At the PBEsol level, ordered Mg0.5Hg0.5S (Cm, No. 8) shows a computed smallest direct gap of 1.056 eV. According to revPBE0, LiTiRhGe (F-43m, No. 216) has a computed smallest direct gap of 2.973 eV. At the PBEsol level, Mn3Pt2 (P4/mmm, No. 123) (-2% uniaxial strain along [100]) (remark: not the ground state; doubtful) shows a net magnetization of 1.71 μB per atom. At the PBEsol level, GaAl3As2PSb (Pm) (-1% biaxial strain in the (001) plane) shows a wavenumber of the lowest-lying optical phonon at the Brillouin zone centre (negative if imaginary) of 47.35 cm-1. At the PBEsol level, ordered Cd0.125Hg0.125Zn0.75Se (P3m1, No. 156) shows a C33 of 114.6 GPa, a C44 of 19.01 GPa, a Poisson's ratio (Voigt–Reuss–Hill average) of 0.330, a longitudinal sound speed in the polycrystalline material of 3.950 km s⁻¹, a transverse wave speed c_T in a polycrystalline solid of 1.992 km s⁻¹ and a θ_D from the mean sound velocity of 231.2 K. At the HSE06 level, V3Pd2 (I4/mmm) shows a wavenumber of the lowest-lying optical phonon at the Brillouin zone centre (negative if imaginary) of 87.13 cm-1. According to PBEsol, Mg2SnGe2O8 (C2/m, No. 12) has a bulk modulus B of 147 GPa. According to LDA, ZrTaO4F (P2221, No. 17) (remark: doubtful: it includes the strain energy of another functional's geometry) has an enthalpy of formation of -3.51 eV/atom. At the PBEsol level, Ga7P2AsSb4 (R3m, No. 160) shows a G_H of 34.25 GPa, an E_VRH of 86.26 GPa, a C11 of 107.8 GPa, a C12 of 39.02 GPa, a C13 of 29.80 GPa and a C33 of 125.0 GPa. At the AFQMC level, MgGa2SnN4 (I-42m, No. 121) shows a crystal binding energy relative to isolated atoms of 4.332 eV/atom. According to HSE06, MgYCu2Ga2 (P-3m1, No. 164) has a computed band gap E_g of 0.00 eV. At the PBEsol+SOC level, NiZrO3 (R-3) shows a net magnetization of 0.40 μB per atom.